Simulation summary

| Compound | Case | Method | Reacting W-F distance at the transition state [Å] | Reacting W-Ti distance at the transition state [Å] | Reacting F-Ti distance at the transition state [Å] |
|---|---|---|---|---|---|
| bare TiN(100) | reaction WF6 → WF5* + F* at a full inhibitor layer of bis(dimethylamino)dimethylsilane (bound by SiMe2(NMe2)2 → SiC4H12N* + C2H6N*; 1.1 per nm²), 1.78 nm² cell | r²SCAN+rVV10 | 2.96 | 2.68 | 1.99 |